Calculated properties

formula & symmetry & method & real part of the relative permittivity at 633 nm & imaginary dielectric function ε_2(633 nm) \\
\hline
Hf3CoPd2Zn3 & P-62m & DFT (r2SCAN) & 0.97 & 18 \\
Cu2Zn3Al & Fddd & DFT (r2SCAN) & -22 & 26 \\
La2CuZnAs2O2 & P-4m2 & DFT (r2SCAN) & 7.2 & 0.83 \\
LiLuCuAl & F-43m & DFT (r2SCAN) & 4.7 & 18 \\